{"compound": "bixbyite In2O3", "space_group": "Ia-3", "system": "Ga on In's site, charge +1, spin 1/2, on the In site with 6 O at a mean 2.18 Å, about C1 symmetry, nucleus: In with 6 O at 2.12 to 2.23 Å, 2.23 Å from the atom with the most spin", "method": "DD-PBE0 on HSE06 geometries", "remark": "the isotropic part lacks core polarization", "isotropic hyperfine coupling constant a_iso for ¹¹⁵In [MHz]": -170, "¹¹⁵In anisotropic HF coupling A_aniso (A∥ = A_iso + 2A_aniso) [MHz]": -4.53}
{"compound": "indium gallium zinc oxide", "space_group": "P2/m", "system": "H–O complex (H_i–O_i), Ga and Zn ordered in rows, charge 0, spin 1/2, about C1 symmetry, nucleus: In with 6 O at 2.16 to 2.24 Å, 5.07 Å from the atom with the most spin", "method": "HSE", "remark": "this charge is never the stable one; the isotropic part lacks core polarization", "isotropic hyperfine coupling constant a_iso for ¹¹⁵In [MHz]": -5.50, "¹¹⁵In anisotropic HF coupling A_aniso (A∥ = A_iso + 2A_aniso) [MHz]": -0.10}
{"compound": "zincblende indium monophosphide", "space_group": "F-43m", "system": "interstitial P (P_i), charge +2, spin 1/2, about C3v symmetry, nucleus: In with 5 P at 2.50 to 2.91 Å, 2.91 Å from the atom with the most spin, mean of 3 alike", "method": "r2SCAN on HSE06 geometries", "remark": "this charge is never the stable one; the isotropic part lacks core polarization; in a test radical the isotropic part was over 25% off the all-electron value", "isotropic hyperfine coupling constant a_iso for ¹¹⁵In [MHz]": 93.6, "¹¹⁵In anisotropic HF coupling A_aniso (A∥ = A_iso + 2A_aniso) [MHz]": -1.80}